Calculations on BaAg2Sb2 (C2/m) with r²SCAN+rVV10 yield a net magnetic moment μ of 0.00 μ_B/atom.
With HSE, we obtain for MgGa2GeN4 (I-42m) a net magnetic moment μ of 0.00 μ_B/atom.
Calculations on NbRu3C (Pm-3m) with r²SCAN yield a net magnetic moment μ of 0.00 μ_B/atom.
Calculations on Cs4HfSiP4 (C2) with r²SCAN+rVV10 yield a net magnetic moment μ of 0.00 μ_B/atom.
With GGA-PBEsol, we obtain for SrTl5 (Cmmm) a net magnetic moment μ of 0.00 μ_B/atom.
With LDA, we obtain for L12 Pt3Sn (Pm-3m) a net magnetic moment μ of 0.00 μ_B/atom.
With r²SCAN, we obtain for Sr2PbMoO6 (C2/m) a net magnetic moment μ of 0.00 μ_B/atom.
Calculations on CuPt-ordered GaAlAs2 with optB86b-vdW yield a net magnetic moment μ of 0.00 μ_B/atom.
With r²SCAN+rVV10, we obtain for RaSbO3 (Fm-3m) a net magnetic moment μ of 0.00 μ_B/atom.
With GGA-PBEsol, we obtain for Y2B3C5 (Amm2) a net magnetic moment μ of 0.00 μ_B/atom.
With r²SCAN, we obtain for SrScS2 (R-3m) a net magnetic moment μ of 0.00 μ_B/atom.
With r²SCAN+rVV10, we obtain for Sr3O2I2 (C2/m) a net magnetic moment μ of 0.00 μ_B/atom.
Calculations on CaMoB4 (P6/mmm) with GGA-PBEsol yield a net magnetic moment μ of 0.00 μ_B/atom.
With GGA-PBEsol, we obtain for LiHg2AlCl6 (P1) a net magnetic moment μ of 0.00 μ_B/atom.
Calculations on Li2SiP2 (Cc) with r²SCAN+rVV10 yield a net magnetic moment μ of 0.00 μ_B/atom.
With r²SCAN+rVV10, we obtain for PdPtTe2 (R3m) a net magnetic moment μ of 0.00 μ_B/atom.
Calculations on MoBeB4 (P-6m2) with r²SCAN yield a net magnetic moment μ of 0.00 μ_B/atom.
Calculations on KHCl2 (R-3m) with r²SCAN+rVV10 yield a net magnetic moment μ of 0.00 μ_B/atom.
With r²SCAN, we obtain for Fe2N (P63/mmc) a net magnetic moment μ of 0.00 μ_B/atom. As measured, Fe2N (ζ, Pbcn) has a saturation moment per atom of 0.033 μB (0 K).
With r²SCAN, we obtain for CoAlO3 (R3c) a net magnetic moment μ of 0.00 μ_B/atom.
Calculations on Hf2TiCS2 (R-3m) with r²SCAN (remark: the magnetic order is undecided) yield a net magnetic moment μ of 0.00 μ_B/atom.
Calculations on copper monoselenide (CuSe) (P4/nmm) with GGA-PBEsol yield a net magnetic moment μ of 0.00 μ_B/atom.
With HSE, we obtain for SrCd2O3 (P-3m1) a net magnetic moment μ of 0.00 μ_B/atom.
Calculations on tetragonal yttrium oxychloride with HSE yield a net magnetic moment μ of 0.00 μ_B/atom.